According to Boltzmann equation in r2SCAN+rVV10, Al₂GaP₃ in Cc has a ratio of the lattice thermal conductivity in r2SCAN with dispersion forces at 300 K in the best direction to that in the worst of 1.14, a lattice thermal conductivity in r2SCAN with dispersion forces at 300 K in the worst direction of 35.3 W/(m K), a mean width of the phonons, as a share of their frequency, in r2SCAN with dispersion forces at 300 K of 0.4 % and a mean lattice thermal conductivity at 300 K by the Boltzmann equation in r2SCAN of 37.91 W/(m K).
According to Boltzmann equation in r2SCAN+rVV10, CdMg₂Te₃ in Cc has a ratio of the lattice thermal conductivity in r2SCAN with dispersion forces at 300 K in the best direction to that in the worst of 1.11, a lattice thermal conductivity in r2SCAN with dispersion forces at 300 K in the worst direction of 4.32 W/(m K), a mean width of the phonons, as a share of their frequency, in r2SCAN with dispersion forces at 300 K of 1.2 % and a mean lattice thermal conductivity at 300 K by the Boltzmann equation in r2SCAN of 4.50 W/(m K).